Simulation summary

GGA-PBEsol predicts that Co1 Mg1 Sb1 in F-43m has a cell volume per atom of 17.8 Å³/atom.

r²SCAN+D3(BJ) gives ordered In<sub>0.5</sub>Ga<sub>0.5</sub>S<sub>0.5</sub>Se<sub>0.5</sub> in R3m a cell volume per atom of 25.3 Å³/atom.

PET-OMAD-S (machine-learned potential) predicts that ZnHg3SSeTe2 in Cm has a cell volume per atom of 28.9 Å³/atom.

Stillinger-Weber (force field) gives Cd5 S2 Se2 Te2 Zn1 in Cm a cell volume per atom of 27.8 Å³/atom.